Calculations on trigonal Zn₃Cd₂SnTe₆ (P3m1) with DFT-LDA yield a directionally averaged hole effective mass (harmonic mean) of 0.535 mₑ. Calculations on trigonal BiSrCsBr₆ (P312) with DFT (PBEsol) (remark: doubtful) yield a directionally averaged hole effective mass (harmonic mean) of 6.655 mₑ. With r2SCAN meta-GGA, we obtain for InGaB2N4 (I-42m) a directionally averaged hole effective mass (harmonic mean) of 0.482 mₑ. With r2SCAN meta-GGA, we obtain for rhombohedral ZrBi₂SrO₆ (R3̄) (remark: doubtful) a directionally averaged hole effective mass (harmonic mean) of 1.199 mₑ. With r2SCAN meta-GGA, we obtain for rhombohedral AuCs₄RbP₂ (R3̄m) a directionally averaged hole effective mass (harmonic mean) of 0.849 mₑ. With r2SCAN meta-GGA, we obtain for cubic TaTlF₆ (Fm3̄m) a directionally averaged hole effective mass (harmonic mean) of 1.019 mₑ. With r2SCAN+D3(BJ)-ATM+SOC, we obtain for rhombohedral Ag₃Li₂NaC₆ (R32) a directionally averaged hole effective mass (harmonic mean) of 1.348 mₑ and a ΔH_mix relative to LiAgC₂ (P6̄m2) and NaAgC₂ (P6̄m2) of 1.727 meV per atom. With r2SCAN meta-GGA, we obtain for tetragonal K₂SeI₄ (I4/mmm) a directionally averaged hole effective mass (harmonic mean) of 2.925 mₑ.